DFT results

With DFT (r2SCAN), we obtain for an In atom (neighbours O at 2.05, 2.11, 2.14, 2.16 and 2.48 Å; nearest metal Ga at 3.05 Å; 6.65 Å from the defect) at an O vacancy holding one H (charge 0; as H on metal; the missing O was bonded to 1 In, 1 Ga and 1 Zn; nearest metals Zn at 1.9 Å, In at 2.3 Å, Ga at 3.2 Å, In at 3.7 Å and In at 3.8 Å) in amorphous InGaZnO4 of low density (5.24 g/cm³) (remark: not checked against measurements; a learned potential made the glass; it may ionize in a larger cell; this method's Ga and In couplings were 30 to 70% too small in two measured radicals; the isotropic part lacks core polarization; this form is never the stable one in HSE06) an isotropic ¹¹⁵In HFCC of 604 MHz, a ¹¹⁵In hyperfine coupling tensor principal component (smallest in magnitude) of 601 MHz, a ¹¹⁵In A-tensor principal value (middle by absolute value) of 602 MHz and a principal ¹¹⁵In hyperfine coupling constant of greatest magnitude of 608 MHz.